Simulation summary

r2SCAN run on Ag3Zn2In (space group Pmmn) finished: states at the Fermi level per eV per atom of its element (Ag 4d) = 0.036, states at the Fermi level per eV per atom of its element (Zn 3d) = 0.006, states at the Fermi level per eV per atom of its element (In 5s) = 0.080, states at the Fermi level per eV per atom of its element (In 5p) = 0.39